Computed values

When AlCoNiPt in No. 47 (+2% strain applied along the [001] axis) is calculated with LDA, the net moment is 0.41 μB/atom.
When 4H-germanium (at a pressure of 8 GPa) is calculated with CHGNet 0.3.0 (machine-learned potential), the enthalpy relative to the diamond structure is -4.660 meV/atom.